[HSE06] monoclinic hafnium dioxide (P2_1/c, monoclinic), F_{i} (remark: F_i can rearrange into a lower defect): total magnetic moment in charge state -1 = 0 μ_B